Calculated properties

hexagonal ReSc₆As₂ in P-62m, No. 189; the RPA on formation and cohesion (on r2SCAN's orbitals) (remark: from grey As); RPA energy of formation ΔEf: -0.77 eV/atom
α-B2O3 in P3121; the RPA on formation and cohesion (on r2SCAN's orbitals); RPA energy of formation ΔEf: -2.58 eV/atom; RPA atomization energy per atom: 6.29 eV/atom [experiment: formation enthalpy = -1273.5 kJ/mol (hexagonal, 298 K), cohesive energy = 6.4718 eV per atom (hexagonal, 0 K)]